Simulation summary

1. electrode half-reaction [SnCl₂(OH)₂(H₂O)₂] + 2 H⁺ + 2 e⁻ = [SnCl₂(H₂O)] + 3 H₂O in water: PBE0-D3(BJ)/SMD//B3LYP-D4 with no outer waters (remark: the same calculation in ωB97M-V/SMD missed its lab check; the method's mean absolute error on like measurements is 0.38 V) E° vs SHE 0.54 V
2. the aqueous half-reaction [Sn(C6H4O2)(OH)4]²⁻ + 2 H⁺ + 2 e⁻ ⇌ [Sn(C6H4O2)(OH)2]²⁻ + 2 H2O, ligand, in any protonation state: catecholate: PBE0-D3(BJ)/SMD//B3LYP-D4 with no outer waters (remark: the same calculation in ωB97M-V/SMD missed its lab check; the method's mean absolute error on like measurements is 0.38 V) E° vs SHE -0.05 V
3. aqueous half-reaction [WO3F(OH)]²⁻ + H2O + H⁺ + e⁻ ⇌ [WOF(OH)4]²⁻: PBE0-D3(BJ)/SMD//B3LYP-D4 with 12 explicit outer waters (remark: the method's mean absolute error on like measurements is 0.19 V) E° vs SHE -0.64 V
4. reduction of aqueous [Sn(C₆H₆O₇)(OH)₂(H₂O)₂] by 2 electrons to give [Sn(C₆H₄O₇)(H₂O)]²⁻ and 3 H₂O, ligand, in any protonation state: citrate: r2SCAN-D4/SMD//B3LYP-D4 with no outer waters and a literature proton hydration energy (remark: the same calculation in ωB97M-V/SMD missed its lab check; the method's mean absolute error on like measurements is 0.26 V) E° vs SHE 0.01 V
5. aqueous [WOCl₂(OH)(H₂O)₂]/[WCl₂(OH)₂(H₂O)₂] couple, [WOCl₂(OH)(H₂O)₂] + H⁺ + e⁻ ⇌ [WCl₂(OH)₂(H₂O)₂]: r2SCAN-D4/SMD//B3LYP-D4 with no outer waters (remark: the same calculation in ωB97M-V/SMD missed its lab check; the method's mean absolute error on like measurements is 0.26 V) E° vs SHE -0.72 V
6. the aqueous half-reaction [GeF(OH)3(H2O)] + 2 e⁻ ⇌ [GeOF(OH)]²⁻ + 2 H2O: r2SCAN-D4/SMD//B3LYP-D4 with no outer waters and a literature proton hydration energy (remark: the same calculation in ωB97M-V/SMD missed its lab check; the method's mean absolute error on like measurements is 0.26 V) E° vs SHE -1.21 V